| Formula | Space group | Functional | Result |
|---|---|---|---|
| Al3Ga2ScN6 | Cm, monoclinic | PBEsol | ρ 4.249 g/cm^3; ⟨dNN⟩ 1.916 angstrom; lattice parameter a 5.491 angstrom; unit-cell parameter b 9.539 angstrom; unit-cell edge length c 5.526 angstrom; β angle of the conventional unit cell 109.3 ° |
| Nb2Ta2TiN5 | C2/m, monoclinic | MACE-MPA-0 (machine-learned potential) | ΔEf -1.14 eV atom⁻¹ |